| Formula | Symmetry | System | Functional | Result |
|---|---|---|---|---|
| HgGeS | P3m1 | +2.4% biaxial strain in the (0001) plane | r2SCAN+rVV10 | elastic strain energy 5.523 meV atom⁻¹; average in-plane normal stress (+ tensile, − compressive) 1.360 GPa |
| BaNb2O6 | C2/m | -0.8% uniaxial strain along [001] | GGA-PBEsol | elastic strain energy 0.396 meV atom⁻¹; uniaxial stress (tension positive) -1.034 GPa |